{"compound": "monoclinic Ta4Rh5Si3", "space_group": "Pm", "system": "nonmagnetic calculation", "method": "PBE", "volume [Å³ per atom]": 15.1}
{"compound": "monoclinic Ba2CeTaO6", "space_group": "C2/m", "method": "r2SCAN+U", "volume [Å³ per atom]": 16.0}
{"compound": "rhombohedral LuAuSe2", "space_group": "R-3m", "method": "r2SCAN+rVV10", "volume [Å³ per atom]": 28.2}
{"compound": "monoclinic Lu2Hf2O7", "space_group": "C2/m", "method": "r2SCAN", "volume [Å³ per atom]": 12.3}
{"compound": "monoclinic CsSbO2", "space_group": "C2/c", "method": "r2SCAN", "volume [Å³ per atom]": 24.1}
{"compound": "rhombohedral InVF3", "space_group": "R-3", "method": "r2SCAN", "volume [Å³ per atom]": 17.2}
{"compound": "cubic Rb2HgNiCl6", "space_group": "Fm-3m", "method": "r2SCAN+rVV10", "volume [Å³ per atom]": 25.3}
{"compound": "tetragonal ScTiSb", "space_group": "I4/mmm", "method": "PBE", "volume [Å³ per atom]": 21.1}
{"compound": "cubic Mn3AgC", "space_group": "Pm-3m", "method": "r2SCAN", "volume [Å³ per atom]": 13.5}
{"compound": "NaTlPdF6", "space_group": "R3", "method": "r2SCAN", "volume [Å³ per atom]": 15.6}
{"compound": "tetragonal NiPdHg4", "space_group": "P4/mmm", "method": "r2SCAN", "volume [Å³ per atom]": 20.8}
{"compound": "monoclinic NbOBr2", "space_group": "C2", "method": "r2SCAN+rVV10", "volume [Å³ per atom]": 22.8}
{"compound": "Co3CuN", "space_group": "Pm-3m", "method": "PBE", "volume [Å³ per atom]": 10.4}
{"compound": "YCdSbTe", "space_group": "P3m1", "method": "HSE06", "volume [Å³ per atom]": 32.4}
{"compound": "cubic Ta2ReOs", "space_group": "Fm-3m", "method": "r2SCAN", "volume [Å³ per atom]": 16.0}
{"compound": "orthorhombic Ca2NiO2(PO4)", "space_group": "Cmc21", "method": "r2SCAN+U", "volume [Å³ per atom]": 12.1}
{"compound": "hexagonal Ti6AlSn", "space_group": "P-6m2", "method": "PBE", "volume [Å³ per atom]": 17.4}
{"compound": "rhombohedral FeB3O6", "space_group": "R-3c", "method": "r2SCAN+U", "volume [Å³ per atom]": 11.0}
{"compound": "tetragonal KNi2P2", "space_group": "I4/mmm", "method": "PBE", "volume [Å³ per atom]": 19.0}
{"compound": "rhombohedral Sr3CuZnP3", "space_group": "R3", "method": "r2SCAN+rVV10", "volume [Å³ per atom]": 23.7}
{"compound": "tetragonal LaSnSbP", "space_group": "P4/nmm", "method": "PBE", "volume [Å³ per atom]": 30.1}
{"compound": "cubic Li2MgSn", "space_group": "Fm-3m", "method": "r2SCAN", "volume [Å³ per atom]": 18.3}
{"compound": "orthorhombic Ba2LuGaO5", "space_group": "Cmcm", "method": "HSE06", "volume [Å³ per atom]": 16.3}
{"compound": "orthorhombic ZrTa2CoB6", "space_group": "Amm2", "method": "r2SCAN", "volume [Å³ per atom]": 9.7}